First-principles data

LuTaO4 (space group P2/c) was studied in hybrid DFT (HSE06), where its calculated band gap equals 6.03 eV.